Simulation summary

beta-Si3N4 (space group P63/m), Ge on N's site, charge 0, spin 1/2, on the N site with 3 Si at a mean 1.73 Å, about C3h symmetry, nucleus: N with 3 Si at 1.73 Å, 5.77 Å from the atom with the most spin, mean of 2 alike by DD-PBE0 on HSE06 geometries (remark: this charge is never the stable one) => isotropic hyperfine parameter A_iso of ¹⁴N 0.56 MHz, ¹⁴N anisotropic hyperfine constant b (A∥ = a + 2b) 0.23 MHz, e²Qq/h (¹⁴N) -2.33 MHz, N↑ − N↓ in the atom's Voronoi cell 0.004 electrons
wurtzite GaN (space group P63mc, #186), Ga-on-N antisite (GaN), charge +3, spin 1/2, about Cs symmetry, nucleus: N with 4 Ga at 1.93 to 1.96 Å, 2.91 Å from the atom with the most spin, mean of 2 alike by PBEsol on HSE06 geometries (remark: this charge is never the stable one) => isotropic hyperfine parameter A_iso of ¹⁴N 22.1 MHz, ¹⁴N anisotropic hyperfine constant b (A∥ = a + 2b) 4.47 MHz, e²Qq/h (¹⁴N) 0.42 MHz, N↑ − N↓ in the atom's Voronoi cell 0.092 electrons